Calculated properties

Task: estimate the HSE06 result for the Sc_Hf–C_O center in o-hafnia (space group No. 29) (lowest-energy configuration for each charge state) (remark: the supercell may bias an open shell's anisotropy; not checked against measurements).
Answer: transition level above the valence band top at a hydrostatic volume change of -1.5% (+3/+2) 2.778 eV, transition level above the valence band top at a hydrostatic volume change of +1.5% (+3/+2) 2.932 eV, transition level above the valence band top at -2% biaxial strain in the (001) plane (+3/+2) 2.719 eV, transition level above the valence band top at +2% biaxial strain in the (001) plane (+3/+2) 2.972 eV, transition level above the valence band top at -1% strain under uniaxial stress along [100] (+3/+2) 2.794 eV and transition level above the valence band top at +1% strain under uniaxial stress along [100] (+3/+2) 2.913 eV

Task: estimate the HSE06 result for the Ge_Si–C_N center in β-silicon nitride (lowest-energy configuration for each charge state) (remark: the supercell may bias an open shell's anisotropy; its two charges lie on unlike sites or axes; not checked against measurements).
Answer: transition level above the valence band top at a hydrostatic volume change of -1.5% (0/-1) 2.035 eV, transition level above the valence band top at a hydrostatic volume change of +1.5% (0/-1) 2.050 eV, transition level above the valence band top at -2% biaxial strain in the (001) plane (0/-1) 1.825 eV, transition level above the valence band top at +2% biaxial strain in the (001) plane (0/-1) 2.259 eV, transition level above the valence band top at -1% strain under uniaxial stress along [100] in the most favourable orientation (0/-1) 1.955 eV and transition level above the valence band top at +1% strain under uniaxial stress along [100] in the most favourable orientation (0/-1) 2.048 eV

Q: What does HSE06 give for the C_i–Ga_Si center in 4H-silicon carbide (lowest-energy configuration for each charge state) (remark: not checked against measurements)?
A: The transition level above the valence band top at a hydrostatic volume change of -1.5% (0/-1) is 2.021 eV, the transition level above the valence band top at a hydrostatic volume change of +1.5% (0/-1) is 2.013 eV, the transition level above the valence band top at -2% biaxial strain in the (001) plane (0/-1) is 1.858 eV, the transition level above the valence band top at +2% biaxial strain in the (001) plane (0/-1) is 1.963 eV, the transition level above the valence band top at -1% strain under uniaxial stress along [100] in the most favourable orientation (0/-1) is 1.949 eV and the transition level above the valence band top at +1% strain under uniaxial stress along [100] in the most favourable orientation (0/-1) is 2.016 eV.

Q: What does HSE06 give for the N_O–Al_Si center in sinoite (disilicon dinitride oxide) (lowest-energy configuration for each charge state) (remark: the pair may not be bound; the supercell may bias an open shell's anisotropy; not checked against measurements)?
A: The transition level above the valence band top at a hydrostatic volume change of -1.5% (-1/-2) is 3.515 eV, the transition level above the valence band top at a hydrostatic volume change of +1.5% (-1/-2) is 3.509 eV, the transition level above the valence band top at -2% biaxial strain in the (001) plane (-1/-2) is 3.581 eV, the transition level above the valence band top at +2% biaxial strain in the (001) plane (-1/-2) is 3.482 eV, the transition level above the valence band top at -1% strain under uniaxial stress along [100] (-1/-2) is 3.562 eV and the transition level above the valence band top at +1% strain under uniaxial stress along [100] (-1/-2) is 3.455 eV.